DFT results

Q: What does HSE06-D3(BJ)//r2SCAN+rVV10 with a ωB97M-V cluster correction give for the reaction O-Cu(hfac)* + N2H4 → O-Cu(NHNH2)* + Hhfac (co-reactant's ligand exchange; following O-H* + Cu(hfac)2 → O-Cu(hfac)* + Hhfac; the grafted Cu is bonded to one O of the surface) on SiO2(101) surface (α-cristobalite) bearing 4.9 OH/nm² as single silanols (1.63 nm² surface cell) (remark: r2SCAN+rVV10 missed its lab check on barriers)?
A: The activation barrier (from the adsorbed state) is 2.18 eV, the transition-state energy (relative to the separated reactants) is 0.58 eV, the reverse barrier (from the adsorbed products) is 0.10 eV and the overall barrier (largest rise from any state to a later one, desorption included) is 2.18 eV.

Q: What does r2SCAN+rVV10 give for the etch step (*Ge)SiHF2 → *GeF + SiHF(g) (SiHF leaving) on Ge(111), with one H on each top Ge atom (1.25 nm² cell) (remark: this method missed its lab check on barriers; the products lie above the transition state; the saddle covers only part of the step; the saddle may be that of another motion)?
A: The activation barrier is 2.92 eV and the overall barrier (largest rise from any state to a later one, desorption included) is 3.69 eV.

Q: What does r2SCAN+rVV10 give for the etch step F2(g) → F (on the site's neighbour Si) + F (on the site's own Si), with the surface's Si-Si (the named bond) parted (the first reaction of F2 near the Si-Si chain bond of (*Si)(*SiH)2SiH) on Si(110):H (1 H per top Si) (1.25 nm² surface cell) (remark: this method missed its lab check on barriers; another bond may react more easily; no saddle was found)?
A: The activation barrier (from the start of the path) is 0.00 eV.

Task: estimate the HSE06-D3(BJ)//r2SCAN+rVV10 result for the reaction CoCp(CO)2 → Co(C5H5)(CO)* + CO (neutral ligand's displacement) on β-Si3N4(0001) substrate with reactive-site densities of 6.0 NH2/nm² and 6.0 NH/nm² (1.50 nm² surface cell) (remark: not checked against measurements; a spin crossing wasn't calculated; its electronic state is in doubt).
Answer: activation barrier (from the adsorbed state) 1.27 eV, transition-state energy (relative to the separated reactants) 0.69 eV and reverse barrier (from the adsorbed products) 0.28 eV

Task: estimate the rev-vdW-DF2//r2SCAN+rVV10 result for the ligand transfer F* + B(CH3)3 → CH3* + BF(CH3)2, which hands CH3 to a top Al atom (originally bonded to 2 O and 2 F) on a-Al2O3 with 7.2 F/nm² (1.11 nm² surface cell) (remark: r2SCAN+rVV10 missed its lab check on barriers; one patch of a glass that a learned potential made; the surface is metastable, as it has a lower form).
Answer: activation barrier (from the adsorbed state) 0.63 eV, transition-state energy (relative to the separated reactants) 0.26 eV and reverse barrier (from the adsorbed products) 0.20 eV